Formula; Symmetry; Case; Functional; Result
rhombohedral silver chromium tantalum sulfide Ag₂Cr₃TaS₈; R3̄m; -; r²SCAN; "convex hull distance ΔE_hull 3 meV atom⁻¹; E_coh 4.30 eV atom⁻¹; volumetric mass density 4.97 g/cm³; energy of formation including the spin-orbit interaction -0.885 eV atom⁻¹"
monoclinic CaS₂C₂N₂; C2/c; -; r²SCAN; "nearest-neighbour C–N distance 1.18 Å; nearest-neighbour C–S distance 1.62 Å; nearest-neighbour Ca–N distance 2.52 Å"
monoclinic BaMnAs₂O₈; C2/m; T/K = 600; r2SCAN+U; "frequency ω at which the normalized cumulative κ_L of 100 nm grains reaches 50% 167 cm^-1; frequency ω at which the normalized cumulative κ_L of 100 nm grains reaches 90% 493 cm^-1"
rhombohedral magnesium indium sulfide Mg₃In₂S₆; R3; -; r2SCAN+rVV10; "Mg-projected mean phonon frequency 261 cm^-1; In-projected mean phonon frequency 124 cm^-1; S-projected mean phonon frequency 240 cm^-1"